Relaxed structures from a DFT study of Mn on B's site at the B core of the 30° Shockley partial in BP (F-43m)

They can include metastable forms and reference structures, such as a clean host or a free molecule. Learned potentials proposed many of the starting structures, and made any amorphous part.

The defect in the perfect supercell (B287MnP288, charge +1, net moment 3 μB), relaxed in r2SCAN:
576
Lattice="16.6672 -15.714 0 16.6672 15.714 0 0 0 12.8304" pbc="T T T"
P 16.667 -13.749 0
B 18.519 -13.095 0
P 12.963 -11.129 0
P 18.516 -11.132 0.001
B 14.815 -10.476 0
B 20.368 -10.477 0.001
P 9.26 -8.511 0
P 14.814 -8.512 0
P 20.361 -8.513 0.002
B 11.111 -7.857 0
B 16.665 -7.857 0
B 22.212 -7.855 0.007
P 11.111 -5.893 0
P 16.664 -5.893 0
P 22.205 -5.89 0.006
B 7.409 -5.238 0
B 12.963 -5.239 0
B 18.515 -5.237 0.001
B 24.056 -5.223 0.015
P 7.408 -3.274 0
P 12.963 -3.275 0
P 18.516 -3.273 0
P 24.066 -3.262 0.003
P 29.635 -3.268 0.005
B 3.706 -2.619 0
B 9.26 -2.62 0
B 14.815 -2.62 0
B 20.368 -2.617 0.001
B 25.92 -2.614 0.01
P 3.705 -0.655 0
P 9.26 -0.657 0
P 14.816 -0.657 0
P 20.369 -0.653 0
P 31.485 -0.651 0.001
P 25.924 -0.639 0.004
B 0.002 0.001 0.001
B 5.557 -0.002 0
B 11.112 -0.003 -0.001
B 16.667 -0.001 0
B 22.221 0.003 0.001
B 27.779 0.001 0.002
P 5.554 1.962 0
P 11.113 1.961 0
P 16.669 1.963 0
P 22.222 1.967 0
P 27.779 1.968 0.001
B 7.408 2.614 0
B 12.965 2.613 -0.001
B 18.52 2.619 0
B 24.074 2.621 0.001
B 29.631 2.62 0.001
P 7.402 4.577 0.001
P 12.97 4.577 0.003
P 18.521 4.583 0
P 24.075 4.585 0
B 14.82 5.237 0
B 20.372 5.239 0
B 25.927 5.238 0
P 9.235 7.184 0.032
P 14.829 7.201 0.006
P 20.374 7.203 0
B 11.153 7.818 0.05
B 16.677 7.859 0.003
B 22.225 7.858 0
P 16.674 9.822 0.002
P 22.225 9.822 0
B 12.986 10.481 0.006
B 18.524 10.477 0.001
P 18.522 12.441 0
B 14.819 13.098 0.002
P 11.164 9.813 0.104
B 15.742 -13.094 1.604
P 15.74 -11.13 1.604
P 21.294 -11.132 1.604
B 12.037 -10.475 1.604
B 17.591 -10.476 1.604
P 12.037 -8.511 1.604
P 17.589 -8.512 1.605
P 23.14 -8.512 1.607
B 8.334 -7.857 1.604
B 13.888 -7.857 1.604
B 19.439 -7.856 1.606
B 24.991 -7.845 1.615
P 8.335 -5.893 1.604
P 13.888 -5.893 1.604
P 19.437 -5.892 1.606
P 24.997 -5.883 1.606
B 10.186 -5.239 1.604
B 15.739 -5.239 1.604
B 21.286 -5.235 1.609
B 26.845 -5.219 1.625
P 4.631 -3.274 1.604
P 10.186 -3.275 1.604
P 15.74 -3.275 1.603
P 21.292 -3.271 1.605
P 26.852 -3.259 1.611
B 6.483 -2.62 1.604
B 12.037 -2.621 1.603
B 17.591 -2.619 1.604
B 23.144 -2.612 1.607
B 28.706 -2.615 1.606
P 0.928 -0.654 1.604
P 6.482 -0.656 1.604
P 12.038 -0.657 1.603
P 17.593 -0.655 1.604
P 28.706 -0.651 1.606
P 23.145 -0.649 1.606
B 2.779 0 1.604
B 8.334 -0.003 1.604
B 13.89 -0.003 1.603
B 19.444 0.001 1.604
B 24.996 0.008 1.609
B 30.558 0.002 1.605
P 2.777 1.964 1.604
P 8.333 1.96 1.605
P 13.892 1.96 1.604
P 19.445 1.965 1.604
P 25 1.971 1.605
P 30.557 1.966 1.605
B 4.63 2.618 1.604
B 10.185 2.612 1.604
B 15.743 2.617 1.604
B 21.297 2.621 1.604
B 26.852 2.621 1.605
P 10.188 4.575 1.608
P 15.745 4.581 1.605
P 21.298 4.584 1.604
P 26.853 4.585 1.604
B 6.48 5.238 1.605
B 12.043 5.219 1.612
B 17.596 5.238 1.604
B 23.149 5.239 1.604
P 12.05 7.174 1.637
P 17.599 7.202 1.606
P 23.15 7.203 1.604
B 13.895 7.856 1.606
B 19.449 7.858 1.605
P 13.904 9.821 1.613
P 19.449 9.822 1.605
B 15.752 10.477 1.608
B 21.3 10.476 1.604
P 15.745 12.442 1.606
B 17.596 13.096 1.605
P 16.667 -13.749 3.208
B 18.519 -13.095 3.208
P 12.963 -11.13 3.208
P 18.517 -11.131 3.208
B 14.815 -10.476 3.208
B 20.369 -10.476 3.208
P 9.26 -8.511 3.208
P 14.813 -8.512 3.208
P 20.366 -8.512 3.208
B 11.111 -7.857 3.208
B 16.664 -7.857 3.208
B 22.217 -7.854 3.21
P 11.111 -5.893 3.207
P 16.663 -5.893 3.208
P 22.217 -5.89 3.209
B 7.409 -5.238 3.208
B 12.962 -5.239 3.207
B 18.514 -5.237 3.209
B 24.07 -5.233 3.209
P 7.409 -3.275 3.208
P 12.963 -3.275 3.207
P 18.516 -3.273 3.208
P 24.072 -3.268 3.209
P 29.633 -3.271 3.209
B 3.706 -2.619 3.208
B 9.26 -2.621 3.208
B 14.815 -2.621 3.207
B 20.367 -2.617 3.209
B 25.923 -2.61 3.211
P 3.705 -0.655 3.208
P 9.26 -0.657 3.208
P 14.816 -0.658 3.207
P 20.369 -0.653 3.208
P 31.484 -0.653 3.208
P 25.925 -0.647 3.21
B 0.001 0.001 3.208
B 5.556 -0.001 3.208
B 11.112 -0.004 3.207
B 16.667 -0.001 3.207
B 22.22 0.004 3.209
B 27.778 0.003 3.209
P 5.555 1.963 3.208
P 11.113 1.96 3.208
P 16.669 1.963 3.207
P 22.222 1.967 3.208
P 27.779 1.967 3.208
B 7.407 2.617 3.208
B 12.966 2.61 3.209
B 18.52 2.619 3.208
B 24.073 2.623 3.209
B 29.631 2.62 3.208
P 7.406 4.581 3.208
P 12.97 4.572 3.213
P 18.522 4.583 3.208
P 24.075 4.586 3.208
B 9.258 5.237 3.207
B 14.818 5.235 3.209
B 20.372 5.239 3.208
B 25.927 5.239 3.208
P 9.258 7.201 3.212
P 14.82 7.199 3.211
P 20.374 7.203 3.208
B 11.108 7.859 3.216
B 16.672 7.857 3.209
B 22.225 7.858 3.208
P 11.114 9.824 3.218
P 16.675 9.821 3.211
P 22.225 9.821 3.208
B 12.966 10.479 3.209
B 18.525 10.477 3.209
P 18.522 12.441 3.208
B 14.818 13.096 3.208
B 15.741 -13.094 4.811
P 15.74 -11.13 4.811
P 21.295 -11.132 4.811
B 12.037 -10.475 4.812
B 17.592 -10.476 4.811
P 12.037 -8.511 4.811
P 17.59 -8.512 4.811
P 23.144 -8.512 4.811
B 8.335 -7.857 4.812
B 13.888 -7.857 4.811
B 19.44 -7.856 4.811
B 24.995 -7.854 4.81
P 8.334 -5.893 4.811
P 13.887 -5.893 4.811
P 19.44 -5.892 4.811
P 24.998 -5.89 4.811
B 10.186 -5.239 4.811
B 15.738 -5.238 4.811
B 21.292 -5.235 4.811
B 26.85 -5.234 4.811
P 4.632 -3.274 4.811
P 10.186 -3.275 4.811
P 15.74 -3.275 4.811
P 21.294 -3.271 4.811
P 26.852 -3.268 4.812
B 6.483 -2.62 4.811
B 12.037 -2.621 4.811
B 17.591 -2.619 4.811
B 23.145 -2.615 4.812
B 28.705 -2.616 4.812
P 0.927 -0.654 4.811
P 6.482 -0.656 4.811
P 12.038 -0.658 4.811
P 17.592 -0.655 4.811
P 23.147 -0.651 4.812
P 28.705 -0.652 4.812
B 2.779 0 4.811
B 8.334 -0.002 4.811
B 13.891 -0.006 4.811
B 19.443 0.001 4.812
B 24.998 0.007 4.812
B 30.557 0.001 4.812
P 2.778 1.964 4.811
P 8.333 1.962 4.811
P 13.893 1.956 4.811
P 19.445 1.965 4.812
P 25 1.969 4.812
P 30.557 1.966 4.812
B 4.629 2.619 4.811
B 10.185 2.616 4.811
B 15.743 2.616 4.811
B 21.296 2.621 4.812
B 26.852 2.621 4.812
P 10.186 4.58 4.81
P 15.746 4.58 4.811
P 21.298 4.585 4.812
P 26.853 4.585 4.812
B 6.479 5.238 4.811
B 12.038 5.233 4.811
B 17.596 5.237 4.811
B 23.149 5.24 4.812
P 12.041 7.199 4.814
P 17.597 7.201 4.812
P 23.15 7.203 4.812
B 13.891 7.858 4.812
B 19.448 7.857 4.812
P 13.894 9.822 4.812
P 19.45 9.821 4.812
B 15.746 10.477 4.812
B 21.301 10.476 4.811
P 15.744 12.442 4.812
B 17.596 13.096 4.812
P 16.667 -13.749 6.415
B 18.519 -13.095 6.415
P 12.963 -11.13 6.415
P 18.517 -11.131 6.415
B 14.815 -10.476 6.415
B 20.369 -10.476 6.414
P 9.26 -8.511 6.415
P 14.813 -8.512 6.415
P 20.365 -8.512 6.414
B 11.111 -7.857 6.415
B 16.665 -7.857 6.415
B 22.215 -7.854 6.412
P 11.111 -5.893 6.415
P 16.663 -5.893 6.415
P 22.217 -5.89 6.414
B 7.409 -5.238 6.415
B 12.962 -5.239 6.415
B 18.514 -5.237 6.414
B 24.069 -5.233 6.413
P 7.409 -3.275 6.415
P 12.963 -3.275 6.415
P 18.516 -3.273 6.415
P 24.072 -3.268 6.415
P 29.633 -3.271 6.414
B 3.706 -2.619 6.415
B 9.26 -2.621 6.415
B 14.815 -2.621 6.415
B 20.368 -2.617 6.415
B 25.923 -2.61 6.412
P 3.705 -0.655 6.415
P 9.26 -0.657 6.415
P 14.816 -0.658 6.415
P 20.369 -0.653 6.415
P 31.484 -0.653 6.415
P 25.925 -0.647 6.413
B 0.001 0.001 6.415
B 5.556 -0.001 6.415
B 11.112 -0.004 6.414
B 16.667 -0.001 6.415
B 22.22 0.003 6.415
B 27.778 0.003 6.415
P 5.555 1.963 6.415
P 11.113 1.959 6.413
P 16.669 1.963 6.415
P 22.222 1.967 6.415
P 27.779 1.967 6.415
B 7.407 2.617 6.414
B 12.966 2.609 6.411
B 18.52 2.619 6.415
B 24.073 2.623 6.415
B 29.631 2.62 6.415
P 7.406 4.581 6.413
P 12.971 4.57 6.407
P 18.522 4.583 6.415
P 24.075 4.586 6.415
B 9.257 5.236 6.413
B 14.819 5.235 6.414
B 20.372 5.239 6.415
B 25.927 5.239 6.415
P 9.257 7.2 6.407
P 14.821 7.199 6.413
P 20.374 7.203 6.415
B 11.108 7.856 6.413
B 16.672 7.857 6.415
B 22.225 7.858 6.415
P 11.114 9.823 6.404
P 16.675 9.821 6.413
P 22.225 9.821 6.415
B 12.966 10.479 6.415
B 18.525 10.477 6.414
P 18.522 12.441 6.415
B 14.818 13.096 6.415
B 15.742 -13.094 8.019
P 15.74 -11.13 8.019
P 21.294 -11.132 8.018
B 12.037 -10.475 8.019
B 17.592 -10.476 8.018
P 12.037 -8.511 8.019
P 17.589 -8.512 8.019
P 23.137 -8.512 8.013
B 8.334 -7.857 8.019
B 13.888 -7.857 8.019
B 19.44 -7.856 8.017
B 24.985 -7.846 7.999
P 8.334 -5.893 8.019
P 13.888 -5.893 8.019
P 19.437 -5.893 8.017
P 24.995 -5.885 8.015
B 10.186 -5.239 8.019
B 15.739 -5.239 8.019
B 21.286 -5.236 8.014
B 26.843 -5.219 7.996
P 4.631 -3.274 8.019
P 10.186 -3.275 8.019
P 15.74 -3.275 8.019
P 21.292 -3.272 8.018
P 26.852 -3.26 8.013
B 6.483 -2.62 8.019
B 12.037 -2.621 8.019
B 17.591 -2.619 8.019
B 23.144 -2.615 8.018
B 28.706 -2.615 8.018
P 0.928 -0.654 8.019
P 6.482 -0.656 8.018
P 12.038 -0.657 8.018
P 17.593 -0.655 8.019
P 23.146 -0.65 8.018
P 28.706 -0.651 8.018
B 2.779 0 8.019
B 8.334 -0.003 8.018
B 13.89 -0.004 8.018
B 19.444 0.001 8.019
B 24.997 0.007 8.015
B 30.558 0.002 8.019
P 2.777 1.964 8.018
P 8.333 1.96 8.017
P 13.892 1.959 8.017
P 19.445 1.965 8.019
P 25 1.97 8.019
P 30.557 1.966 8.019
B 4.63 2.618 8.018
B 10.186 2.611 8.017
B 15.743 2.617 8.019
B 21.297 2.62 8.019
B 26.852 2.62 8.019
P 10.189 4.573 8.011
P 15.745 4.581 8.018
P 21.298 4.584 8.019
P 26.853 4.585 8.019
B 6.479 5.238 8.016
B 12.045 5.215 8.008
B 17.596 5.238 8.019
B 23.149 5.239 8.019
P 12.052 7.168 7.994
P 17.599 7.202 8.018
P 23.15 7.203 8.019
B 13.895 7.855 8.019
B 19.449 7.858 8.019
P 13.906 9.821 8.01
P 19.449 9.822 8.019
B 15.753 10.477 8.015
B 21.3 10.476 8.019
P 15.746 12.442 8.018
B 17.597 13.096 8.019
P 11.181 9.814 9.502
P 16.668 -13.748 9.623
B 18.519 -13.095 9.623
P 12.963 -11.129 9.623
P 18.516 -11.132 9.622
B 14.815 -10.476 9.623
B 20.368 -10.478 9.622
P 9.26 -8.511 9.623
P 14.814 -8.512 9.623
P 20.362 -8.513 9.622
B 11.111 -7.857 9.623
B 16.665 -7.857 9.623
B 22.214 -7.856 9.619
P 11.111 -5.893 9.623
P 16.664 -5.893 9.623
P 22.206 -5.892 9.618
B 7.409 -5.238 9.623
B 12.963 -5.239 9.623
B 18.515 -5.237 9.622
B 24.058 -5.232 9.61
P 7.408 -3.274 9.623
P 12.963 -3.275 9.623
P 18.516 -3.273 9.623
P 24.067 -3.267 9.623
P 29.638 -3.263 9.62
B 3.706 -2.619 9.623
B 9.26 -2.621 9.623
B 14.815 -2.621 9.623
B 20.368 -2.618 9.623
B 25.92 -2.616 9.615
P 3.704 -0.655 9.623
P 9.26 -0.657 9.622
P 14.816 -0.657 9.623
P 20.369 -0.653 9.623
P 25.924 -0.641 9.62
P 31.486 -0.65 9.622
B 0.003 0.002 9.623
B 5.557 -0.002 9.622
B 11.112 -0.003 9.622
B 16.667 -0.001 9.623
B 22.221 0.003 9.623
B 27.779 0 9.622
P 5.554 1.962 9.622
P 11.113 1.96 9.621
P 16.669 1.963 9.623
P 22.222 1.967 9.623
P 27.779 1.968 9.623
B 7.408 2.614 9.621
B 12.966 2.611 9.622
B 18.52 2.619 9.623
B 24.074 2.621 9.623
B 29.631 2.62 9.623
P 7.402 4.578 9.62
P 12.971 4.574 9.617
P 18.521 4.583 9.623
P 24.075 4.585 9.623
B 9.264 5.221 9.619
B 14.82 5.236 9.623
B 20.372 5.239 9.623
B 25.927 5.238 9.623
P 9.22 7.182 9.582
P 14.828 7.2 9.619
P 20.373 7.203 9.623
B 11.146 7.837 9.571
B 16.676 7.858 9.621
B 22.225 7.858 9.623
P 16.674 9.822 9.622
P 22.225 9.822 9.623
B 12.992 10.49 9.618
B 18.524 10.477 9.623
P 18.522 12.441 9.623
B 14.821 13.101 9.622
B 15.743 -13.093 11.227
P 15.741 -11.13 11.227
P 21.287 -11.14 11.226
B 12.037 -10.476 11.227
B 17.593 -10.476 11.227
P 12.037 -8.512 11.227
P 17.59 -8.512 11.227
P 23.107 -8.537 11.231
B 8.334 -7.857 11.227
B 13.888 -7.857 11.227
B 19.441 -7.856 11.227
B 24.932 -7.905 11.219
P 8.334 -5.893 11.227
P 13.888 -5.893 11.226
P 19.439 -5.892 11.227
P 24.892 -5.904 11.233
B 10.186 -5.239 11.227
B 15.739 -5.239 11.227
B 21.291 -5.235 11.227
P 4.631 -3.274 11.227
P 10.186 -3.275 11.226
P 15.74 -3.275 11.226
P 21.292 -3.271 11.227
P 26.852 -3.166 11.228
B 6.483 -2.62 11.226
B 12.037 -2.621 11.226
B 17.591 -2.619 11.227
B 23.144 -2.615 11.227
B 28.715 -2.617 11.228
P 0.927 -0.654 11.227
P 6.482 -0.656 11.226
P 12.038 -0.657 11.226
P 17.593 -0.655 11.226
P 23.145 -0.651 11.227
P 28.709 -0.642 11.227
B 2.778 -0.001 11.227
B 8.334 -0.002 11.226
B 13.89 -0.003 11.226
B 19.444 0.001 11.227
B 24.998 0.001 11.227
B 30.563 0.005 11.227
P 2.776 1.962 11.227
P 8.334 1.962 11.226
P 13.892 1.96 11.226
P 19.445 1.965 11.227
P 25 1.968 11.227
P 30.558 1.969 11.227
B 4.627 2.613 11.226
B 10.187 2.614 11.225
B 15.743 2.617 11.226
B 21.297 2.621 11.227
B 26.852 2.619 11.227
P 10.188 4.578 11.224
P 15.746 4.581 11.227
P 21.298 4.584 11.227
P 26.853 4.584 11.227
B 6.471 5.221 11.226
B 12.04 5.22 11.222
B 17.596 5.238 11.227
B 23.149 5.239 11.227
P 12.101 7.183 11.236
P 17.598 7.202 11.227
P 23.15 7.203 11.227
B 13.922 7.867 11.228
B 19.449 7.858 11.227
Mn 10.182 8.865 11.229
P 13.901 9.827 11.227
P 19.449 9.822 11.227
B 15.75 10.479 11.227
B 21.3 10.476 11.227
P 15.745 12.444 11.227
B 17.596 13.096 11.227
B 9.262 5.221 12.828
